According to r²SCAN+rVV10, monoclinic RbCdNpTe3 (space group P21/m) has an occupation n_4p per Rb atom of 6.0, a normalized first moment of the occupied Rb 4p projected density of states about the VBM of -11.76 eV, an occupation n_4d per Cd atom of 10, a normalized first moment of the occupied Cd 4d projected density of states about the VBM of -9.34 eV, an occupation n_6d per Np atom of 2.0 and an occupation n_5f per Np atom of 4.2. According to r²SCAN shifted to the HSE06 gap, Sm(SO4)(OH) (space group P21/c) (remark: 4f levels left out) has an E_onset (direct absorption, α = 1/μm) of 7.80 eV, a calculated blueshift of the absorption onset from the bandgap of 0.28 eV, an E_onset (direct absorption, α = 10/μm) of 7.98 eV, an optical absorption coefficient for vertical transitions at a wavelength of 589 nm of 0.00 per μm and an ideal solar conversion efficiency of a 0.5 micron thick PV cell without phonon-assisted absorption of 0.0 %. At the r2SCAN meta-GGA level, trigonal Ti8Ga4CN3 (space group P-3m1) shows a reflectance dip wavelength of 700 nm and a reflectivity at the dip of 51 %. According to r²SCAN+rVV10, monoclinic Y4BiTe2Se (space group P2/m) has a compression modulus of 68 GPa. At the r2SCAN meta-GGA level, tetragonal CFTSe (space group I-42m) shows an absolute local spin moment on Fe including SOC of 3.29 μ_B. At the r²SCAN+rVV10 level, NpCl2F2 (space group P-1) shows an average volume per atom of 21.8 Å3/atom. According to r2SCAN meta-GGA, rhombohedral Ir3Ga4 (space group R-3m) has a L* value of 76, an a* value of -3, a b* of 2 and a chroma in the CIE L*a*b* colour space of 4. According to r2SCAN meta-GGA, monoclinic SrCaAg (space group C2/m) has a formation energy of -0.17 eV/atom. At the r2SCAN meta-GGA level, body-centered tetragonal indium shows a mean Bader effective charge QB of In of 0.00 e. At the r2SCAN meta-GGA level, orthorhombic Sb6O7(SO4)2 (space group Ccc2) shows an electron band mass of 1.20 m_0. According to r2SCAN meta-GGA, hexagonal Nb2CoAl3 (space group P63/mmc) has a Fermi-level DOS projected onto Nb 4d orbitals (per eV per Nb atom) of 0.75, a Fermi-level DOS projected onto Co 3d orbitals (per eV per Co atom) of 1.43 and a Fermi-level DOS projected onto Al 3p orbitals (per eV per Al atom) of 0.21. At the r²SCAN+rVV10 level, KMgSbTe3 (space group P21/m) shows an electric field gradient Vzz at K of -0.38 ×10²¹ V/m², an EFG asymmetry parameter η at the K site of 0.98, a magnitude of the K quadrupole coupling constant of 0.552 MHz, a max. NQR freq. (K) of 0.317 MHz, an electric field gradient Vzz at Mg of 0.39 ×10²¹ V/m² and an EFG asymmetry parameter η at the Mg site of 0.94. At the r²SCAN shifted to the HSE06 gap level, trigonal BaPdV2O8 (space group P-3) shows an E_onset (direct absorption, α = 1/μm) of 3.45 eV, a calculated blueshift of the absorption onset from the bandgap of 0.11 eV, an E_onset (direct absorption, α = 10/μm) of 3.58 eV, an optical absorption coefficient for vertical transitions at a wavelength of 589 nm of 0.00 per μm and an ideal solar conversion efficiency of a 0.5 micron thick PV cell without phonon-assisted absorption of 1.4 %. According to r2SCAN meta-GGA, tetragonal ScIr5P (space group P4/mmm) has a Fermi-level DOS projected onto Sc 3d orbitals (per eV per Sc atom) of 0.28, a Fermi-level DOS projected onto Ir 5d orbitals (per eV per Ir atom) of 0.75 and a Fermi-level DOS projected onto P 3p orbitals (per eV per P atom) of 0.14. According to r2SCAN meta-GGA, orthorhombic RbVO2(SO4) (space group P212121) has an average volume per atom of 15.0 Å3/atom. According to r2SCAN meta-GGA, tetragonal Ta4Nb3Zn (space group P4/mmm) has a shortest Ta–Zn distance of 2.78 Å and a shortest Ta–Nb distance of 2.83 Å.